monoclinic Ag1 I3 K1 Li1 (P2$_{1}$/m) by r2SCAN+rVV10 => formation energy -1.08 eV atom⁻¹